Simulation summary

When SnMo3 in #123 is calculated with AM05, the min. optical phonon freq. at Γ (imag. as negative) is -64.52 1/cm.

When AlAuS2 in #166 (+2% biaxial strain in the (0001) plane, other dimensions held) is calculated with r2SCAN meta-GGA, the E_strain is 7.243 meV atom⁻¹ and the mean in-plane stress (negative in compression) is 2.955 GPa.

We ran r2SCAN meta-GGA on AlWTaTi in #216 and found that its calculated bandgap is 0.00 eV.

When Zr2HfO6 in #8 is calculated with DFT (PBEsol), the E_f is -3.42 eV atom⁻¹.

When Al3Co4Ti in #139 is calculated with optB88-vdW+SOC, the total magnetic moment per atom is 0.11 μB per atom.

When wurtzite InN in P63mc (-0.8% uniaxial strain along [11-20]) is calculated with DFT (PBEsol), the min. optical phonon freq. at Γ (imag. as negative) is 82.82 1/cm.

We ran rVV10 on Ga3In3SeS2Te3 in #1 and found that its volume is 29.1 Å³/atom.

When Rh6TaW in #187 is calculated with DFT (PBEsol), the elastic constant C33 is 586.2 GPa, the elastic constant C44 is 136.7 GPa, the Voigt-Reuss-Hill Poisson ratio ν_VRH is 0.281, the polycrystalline longitudinal sound velocity is 5.967 km/s, the aggregate shear-wave velocity VS is 3.291 km/s and the θD from elastic constants is 452.7 K.

When Be2CaP2 in #164 is calculated with HSEsol, the calculated Eg (direct) is 2.129 eV.

We ran PET-MAD-S 1.6 (machine-learned potential) on Sc3ZrAs2 in P-4m2 and found that its bulk modulus K is 83 GPa.

When β-W (+1% uniaxial strain along [110], other dimensions held) is calculated with r²SCAN+SOC, the density of states N(E) averaged over approximately EF ± 0.2 eV is 0.335 states/eV per atom, the E_strain is 2.454 meV atom⁻¹ and the σ (uniaxial, tension positive) is 4.777 GPa.

When BCl in P42/nmc (at 0.5 GPa) is calculated with rVV10, the min. optical phonon freq. at Γ (imag. as negative) is 29.74 1/cm.

When GaCuGe in #216 is calculated with PET-OMAD-S (machine-learned potential) (remark: without LO-TO splitting), the ω_max(Γ) is 184 1/cm.

When CrB-type CaSi in Cmcm (-3% uniaxial strain along [100], other dimensions held) is calculated with HSE06 hybrid DFT, the density of states N(E) averaged over approximately EF ± 0.2 eV is 0.332 states/eV per atom, the mean Fermi speed is 4.637 10⁵ m/s, the E_strain is 7.222 meV atom⁻¹ and the σ (uniaxial, tension positive) is -3.313 GPa.

We ran HSE06 hybrid DFT on TaRbF6 in #225 (+3% uniaxial strain along [111]) and found that its calculated bandgap is 8.81 eV.

We ran DFT-LDA on Si5C2Ge2Sn in #160 and found that its density of states N(E) averaged over approximately EF ± 0.2 eV is 0.252 states/eV per atom.

When Pr2Cu2GeSn in #187 is calculated with DFT (PBEsol), the volume is 21.4 Å³/atom.

When InPbI2Br in Cm is calculated with DFT (PBEsol), the min. optical phonon freq. at Γ (imag. as negative) is 12.94 1/cm, the average high-frequency dielectric constant is 7.072 and the n∞ (orientational average) is 2.659.

We ran PBEsol+DMFT on ZnNiSc2Si2 in #25 and found that its calculated bandgap is 0.00 eV.

We ran r2SCAN meta-GGA on HfZr2Ru3 in P4/mmm (-1.5% uniaxial strain along [001]) and found that its length of lattice vector a is 3.260 angstrom, its cell length c is 9.606 angstrom, its ρ_calc is 10.80 g/cc, its mean nearest-neighbour distance is 2.803 angstrom, its minimum first-shell distance around Hf is 2.796 angstrom and its longest Hf–neighbour distance in the first coordination sphere is 2.796 angstrom.

We ran LAK on Ir2BaO6 in #162 and found that its volume is 15.5 Å³/atom.

We ran HSE06 hybrid DFT on MnHgSe2 in #160 (remark: not the ground state) and found that its maximum local spin moment is 4.601 μ_B.

We ran DFT (PBEsol) on ZrSnO4 in I41/amd and found that its min. optical phonon freq. at Γ (imag. as negative) is 43.89 1/cm.

When Ag2CdGeS4 in I-4 (+2.25% biaxial strain in the (001) plane, other dimensions held) is calculated with PBEsol+D3(BJ), the E_strain is 9.571 meV atom⁻¹ and the mean in-plane stress (negative in compression) is 3.052 GPa.